We ran r2SCAN+rVV10 on rev-vdW-DF2 geometries on an ordered monolayer of the amine C6H7N (R-NH2 → RNH2*, R = phenyl) on bare Mo(110) substrate (4.77 molecules per nm², 2 per cell) (remark: not checked against measurements) and found that its grafting energy per molecule from the vapour onto the ungrafted surface (favourable when negative) is -1.15 eV and its Φ_bare is 4.76 eV.

We ran HSE06 hybrid DFT on a magnesium-for-indium substitution in cubic indium sesquioxide (charge 0, spin 1/2, on the In site with 6 O at a mean 2.19 Å, about C2 symmetry, nucleus: In with 6 O at 2.17 to 2.23 Å, 4.74 Å from the atom with the most spin, mean of 2 alike) (remark: a lower, rearranged state exists; the isotropic part lacks core polarization) and found that its A(¹¹⁵In) principal value (smallest in magnitude) is -9.19 MHz, its intermediate-magnitude principal value of the ¹¹⁵In hyperfine tensor is -9.94 MHz and its largest-magnitude principal value of the ¹¹⁵In hyperfine tensor is -10.0 MHz.

When an In atom (bonded to 5 O at 2.05 to 2.24 Å) in amorphous In-Ga-O with In:Ga = 3:1 (defect-free, quenched sample 2) is calculated with LAK on r2SCAN geometries (remark: such values missed their lab check, which had only other elements; a learned potential made the glass), the quadrupole coupling constant C_Q of ¹¹⁵In is -215 MHz.

When the reaction H2(g) + Cl* → H* + HCl(g) (exchange with a surface group; the two bonds swap partners) at a surface Si atom on strained Si0.5Ge0.5(001)-(2×1):Cl, lattice-matched in plane to Si (strain −2.0%) (2.36 nm² cell) is calculated with RPBE//r2SCAN+rVV10 (remark: not checked against measurements; one random arrangement of the alloy), the adsorption energy prior to reaction, negative for binding is 0.01 eV, the E(separated products) − E(separated reactants) is 0.49 eV, the reaction energy ΔE, separated reactants → adsorbed products (before desorption) is 0.51 eV and the desorption energy E_des (gaseous product) is -0.02 eV.

When Ru_4 cluster on monolayer MoSe2 (lowest form found, unreacted with the surface) is calculated with r2SCAN+rVV10 (remark: this method missed its lab check), the cluster binding energy per atom vs. separated adatoms on the surface (positive = bound) is 1.16 eV, the energy to remove one atom from the cluster as an isolated adatom is 2.30 eV, the formation energy per atom relative to the bulk metal is 3.06 eV and the binding energy per atom relative to free atoms (positive = bound) is 3.61 eV.

We ran r2SCAN meta-GGA on an O atom (bonded to 2 In, 1 Ga and 2 Zn; to 2 In, 1 Ga and 1 Zn without the defect; 1.79 Å from the defect) at an O vacancy (charge +2; the missing O was bonded to 1 In, 1 Ga and 2 Zn; nearest metals Zn at 1.9 Å, Ga at 2.0 Å, In at 2.0 Å, Zn at 2.7 Å and Zn at 3.7 Å) in amorphous indium gallium zinc oxide with an atomic ratio of In:Ga:Zn = 2:1:1 (remark: not checked against measurements; a learned potential made the glass; includes a lasting rearrangement of the glass; without the cell's charged background, about 0.2 eV higher per unit of positive charge; with the core hole its sign may differ) and found that its initial-state O 1s core-level binding energy shift relative to the O average in the defect-free film is 0.88 eV and its O 1s binding energy shift in the initial-state approximation, relative to the same atom without the defect is 1.05 eV.

We ran ωB97M-V/C-PCM//B3LYP-D4 on the F⁻-promoted hydrolytic rupture of the silicon–silicon bond in a Si(OH)3-SiH3 cluster representing silicon in aqueous medium (3 further explicit waters, etchant at 1 mol/L, associative path) (remark: this method missed its lab check; the change with temperature is unreliable) and found that its decadic logarithm of the Eyring–Polanyi rate per bond in s⁻¹ at 80 °C with etchant at 1 mol dm⁻³ is 2.2.

We ran RPBE ΔSCF on r2SCAN+rVV10 geometries on a C atom (bonded to 2 H, and to 3 Rh of the surface) of intact adsorbed CH2 on bare Rh(111) (coverage 1.01 per nm²) (remark: not checked against measurements; at best metastable, as a reacted form is lower) and found that its XPS chemical shift of C 1s vs. C bonded to 4 H in CH4(g) (adsorbate-free surface work function added) is -2.13 eV.

We ran r2SCAN meta-GGA on Ti-for-Ta substitution in amorphous Cu50Ta50 (mean over sites) (remark: not checked against measurements; a learned potential made the glass; only 2 sites gave a value) and found that its substitutional defect formation energy (bulk Ti and bulk Ta reservoirs) is -0.22 eV.

We ran TASK on r2SCAN geometries on InAs:C (F-43m, N_C = 5.6×10²⁰ cm⁻³, 3.12% of As sites) (periodic array of neutral dopants, at the undoped r2SCAN+rVV10 lattice, no spin-orbit coupling) (remark: not checked against measurements) and found that its ratio of doped to pristine band group velocity at the Fermi level, with supercell folding corrected for is 0.97, its Bloch spectral weight of the unfolded band at the Fermi level EF is 97 %, its contribution of carbon orbitals to the band on the Fermi surface (FS) is 1.8 % and its projected weight of the undoped band on the atom to be replaced, at the Fermi surface is 2.3 %.

When the gas-phase dissociation MoCl3(NEt2) → MoCl3 + NEt2 is calculated with PBE0-D3(BJ)//ωB97X-D3(BJ) (remark: not checked against measurements), the ΔE_diss(0 K) is 2.85 eV.

When an aluminum monovacancy in α-aluminium oxide (charge -2, spin 1/2, about C1 symmetry, nucleus: Al with 6 O at 1.86 to 1.94 Å, 1.89 Å from the atom with the most spin) is calculated with PBEsol on HSE06 geometries, the ²⁷Al CQ is -2.79 MHz and the local spin population from Voronoi analysis is -0.003 electrons.

When an O vacancy near the interface of amorphous Al2O3 on amorphous SiO2 (1.2 Å into the amorphous Al2O3 from interface 1) is calculated with TASK (remark: one site in one model; shallow levels aren't counted; a nearby site is lower; a lower state of another sort isn't counted; includes a wider rearrangement of the stack; a lower structure may be missing), the equilibrium charge state for EF = E_VBM of a-Al2O3 is 2 e and the stable charge state with the Fermi level at the conduction band minimum of a-Al2O3 is 0.00 e.

We ran B3LYP-D4/C-PCM with no outer waters on the aqueous species B(C4H4O6)(OH)2⁻ (tetrahedral, singlet, ligand bound by 1 alcohol O and 1 carboxyl O, protonated at alcohol O and carboxyl O; ligand, in any protonation state: L-tartrate) and found that its bond length from B to the ligand's alcohol O is 1.502 Å, its B–O(carboxyl) distance is 1.545 Å, its minimum B–OH bond distance is 1.422 Å and its longest B–OH bond length is 1.453 Å.

When a surface In atom (bonded to 4 O; 0.7 Å below the adsorbate-free surface's top heavy atom) beside reacted GaEt3 (split into C4H10Ga (on O) and C2H5 (on Ga)) on pristine surface of amorphous InGaZnO4 (coverage 0.86 per nm²) is calculated with r2SCAN ΔSCF on r2SCAN+rVV10 geometries (remark: its lab check passed, but had no case like this; one small patch, and a learned potential made the glass; its calibration, in a metal, may not carry over; other products may be lower), the In 3d5/2 BE (vs. E_vac of the adsorbate-free surface, one-point calibration to experiment) is 450.66 eV.

We ran r2SCAN meta-GGA on the (110) surface of TiAl3 (I4/mmm) (D022 structure, 16.2 Å slab, relaxed in the 1×1 cell, cut between atomic planes 1.35 Å apart, with Al outermost on one side and Ti and Al on the other, on the side cut with Ti and Al outermost, for the outermost Al atom) (remark: may depend on the slab's thickness; r2SCAN probably overstates the clean faces' magnetism) and found that its out-of-plane displacement Δz from the bulk site (positive outward) is -0.24 Å, its lateral displacement relative to the bulk-terminated position is 1.38 Å, its net Bader charge is 0.07 e and its nearest-neighbor Al-Al distance is 2.511 Å.

When a niobium-for-cerium substitution in fluorite cerium(IV) oxide is calculated with r2SCAN meta-GGA, the Bader charge of the Nb atom in charge state +1 is 2.83 e.

When monoclinic (P21/c) HfO2 with La on 18.8% of the cation sites and compensating vacancies on 4.69% of the O sites (stress-free, one quasi-random Hf26La6O61 cell) is calculated with r2SCAN+rVV10, the crystal density is 9.227 g/cc and the effective polar phonon wavenumber is 305 cm-1.

When the gas-phase dissociative ionization e⁻ + SnOBr2 → SnBr2 + O⁺ + 2 e⁻ is calculated with r2SCAN-D4//ωB97X-D3(BJ) (remark: not checked against measurements), the thermochemical reaction threshold ΔE(0 K) is 16.24 eV.

When the reaction of adsorbed H2 with adsorbed Br to give adsorbed HBr and adsorbed H on the Si-terminated (10-12) surface of TaSi2 is calculated with RPBE//rev-vdW-DF2 (remark: a lower path, on which other bonds change too, may exist), the activation barrier with respect to the separately adsorbed reactants is 1.38 eV.

We ran r2SCAN-D4//ωB97X-D3(BJ) on gaseous PtO (name: platinum monoxide) (remark: not checked against measurements) and found that its ionization energy without geometry relaxation is 10.06 eV.

When a surface O atom (bonded to Si, and to Hf of the adsorbate; 0.3 Å below the adsorbate-free surface's top heavy atom) beside the adsorbed product of the step O-HfCl3* + N2H4 → O-HfCl2(NHNH2)* + HCl (earlier: HfCl4 binds at O-H and loses Cl as HCl) on α-cristobalite SiO2 (101) with silanol number αOH = 4.9 nm⁻² (single silanols) (coverage 0.61 per nm²) is calculated with r2SCAN ΔSCF on r2SCAN+rVV10 geometries (remark: its lab check passed, but had no case like this; the product may have lower forms), the O 1s BE (vs. E_vac of the adsorbate-free surface, one-point calibration to experiment) is 536.96 eV, the ΔEB(O 1s) relative to the substrate line is -1.01 eV, the initial-state contribution to the O 1s core-level shift relative to the substrate peak is -0.39 eV and the final-state contribution to the O 1s core-level shift relative to the substrate peak is -0.62 eV.

We ran ωB97M-V//ωB97X-D3(BJ) on the gas-phase ion-pair dissociation e⁻ + CBr3I → CBr3⁺ + I⁻ + e⁻ (remark: not checked against measurements) and found that its thermochemical reaction threshold ΔE(0 K) is 6.46 eV.

We ran r2SCAN + harmonic transition-state theory on a Si dangling bond (backed by two Ge and one O) near the interface of HfO2/SiO2 on Si0.75Ge0.25(001) strained to Si (0.4 Å into the Si0.75Ge0.25 from interface 4, the lower (001) face of Si0.75Ge0.25 against SiO2, total charge 0, reaction: Si-H + H2O → Si-OH + H2) (remark: one path at one site in one model; the products have a lower arrangement; only H's modes are counted; no tunnelling; not checked against measurements) and found that its factor by which the reverse reaction is faster with hydrogen than with deuterium at 125 °C is 2.2 and its factor by which the reverse reaction is faster with hydrogen than with deuterium at 400 °C is 2.0.